First-principles data

Task: estimate the HSE06 result for a substitutional aluminum impurity at the silicon site (Al_Si) in 4H-SiC (P63mc) (4H polytype, charge 0, spin 1/2, on the hexagonal site of Si, about C1 symmetry, nucleus: C with 3 Si at 1.85 to 1.86 Å and 1 Al at 2.01 Å, with the most spin) (remark: the cell is far too small for this state; sensitive to the k-mesh).
Answer: net spin on the atom (in its Voronoi cell) 0.116 electrons, net s spin on the atom (in its PAW sphere) 0.003 electrons and net p spin on the atom (in its PAW sphere) 0.068 electrons

Task: estimate the PBEsol on HSE06 geometries result for the hydrogen–zinc complex (H_i–Zn_Si) in Si-I (charge 0, spin 1/2, about C1 symmetry, nucleus: Si with 4 Si at 2.36 to 2.37 Å, 6.01 Å from the atom with the most spin) (remark: probably depends on the cell's size).
Answer: net spin on the atom (in its Voronoi cell) 0.027 electrons

Task: estimate the PBEsol on HSE06 geometries result for a substitutional arsenic impurity at the silicon site (As_Si) in β-Si3N4 (charge -2, spin 1/2, about C1 symmetry, nucleus: Si with 4 N at 1.64 to 1.78 Å, 3.54 Å from the atom with the most spin) (remark: this charge is never the stable one).
Answer: net spin on the atom (in its Voronoi cell) 0.016 electrons

Task: estimate the r2SCAN on HSE06 geometries result for the fluorine–carbon complex (F_O–C_O) in monoclinic HfO2 (P21/c) (charge 0, spin 1/2, on the O site with 4 Hf at a mean 2.20 Å and the O site with 3 Hf at a mean 2.08 Å, about C1 symmetry, nucleus: O with 4 Hf at 2.13 to 2.27 Å, 2.75 Å from the atom with the most spin) (remark: this charge is never the stable one).
Answer: net spin on the atom (in its Voronoi cell) 0.039 electrons

Q: What does DD-PBE0 on HSE06 geometries give for the hydrogen–carbon complex (H_i–C_Si) in alpha-quartz SiO2 (charge 0, spin 1/2, about C1 symmetry, nucleus: Si with 4 O at 1.61 to 1.65 Å, 2.66 Å from the atom with the most spin) (remark: this charge is never the stable one)?
A: The net spin on the atom (in its Voronoi cell) is 0.003 electrons.

Task: estimate the r2SCAN on HSE06 geometries result for the hydrogen–phosphorus complex (H_i–P_Si) in zincblende SiGe (an ordered alloy, charge +1, spin 1/2, about C3v symmetry, nucleus: Ge with 4 Si at 2.39 to 2.40 Å, 8.27 Å from the atom with the most spin, mean of 3 alike) (remark: this charge is never the stable one).
Answer: net spin on the atom (in its Voronoi cell) 0.007 electrons